SrMgCu2Ga2 in P-3m1, (11-20) surface, 8.5 Å film by HSE12 (remark: doubtful: it includes the strain energy of another functional's geometry) → surface formation energy 0.93 J m⁻²
tetragonal La₂CoNiN in P4/mmm, neutral cobalt on the lanthanum site, 30 atoms per supercell, pure elements as reference by PBEsol (remark: doubtful: the cell's symmetry or starting geometry may have kept it from a lower structure) → formation enthalpy 3.72 eV
VNi in P4/nmm by LDA → near-Fermi-level density of states (DOS, window half-width ≈ 0.4 eV) 0.956 states/eV per atom
monoclinic Sr₂ZnAsBi in P2₁/m, neutral zinc on the strontium site (3-fold site), calculated in a cell of 30 atoms by PBEsol (remark: doubtful: it relaxed to a cell whose proportions differ from the given one's by over 8%) → computed energy gap between occupied and unoccupied states 0.125 eV
monoclinic Fe₂Pt₅Ni₅ in C2/m, neutral platinum-site vacancy (next to 8 Ni and 4 Pt), 36 atoms per supercell, pure elements as reference by SOGGA (remark: doubtful: it includes the strain energy of another functional's geometry) → formation enthalpy 2.25 eV
La₂Ni₃Si₂, (001) slab, slab thickness of about 12 Å, surface indexed in the ordered cell by HSE06 → workfunction 3.63 eV
Fe3Pt2Pd in P4/mmm by EAM (force field) → elastic tensor component C44 88.27 GPa, Hill-averaged Poisson ratio 0.367, longitudinal sound velocity v_l (polycrystalline) 4.402 km s⁻¹, aggregate shear-wave velocity V_S 2.016 km s⁻¹, Θ_D (elastic) 287.8 K
trigonal FeNiTe in P3̄m1 by HSEsol → computed band-gap energy 0.00 eV